- low-density non-crystalline InGaZnO4 (mass density 5.24 g/cm³), O atom (bonded to 2 Ga and 1 Zn; 3.91 Å from the defect) at interstitial H (charge +1; as a hydroxyl; nearest metals Zn at 2.5 Å, In at 2.7 Å, Ga at 3.2 Å, Ga at 3.4 Å and Zn at 3.5 Å): HSE06 on r2SCAN geometries (remark: such values missed their lab check; a learned potential made the glass) ¹⁷O quadrupolar coupling constant C_Q 6.21 MHz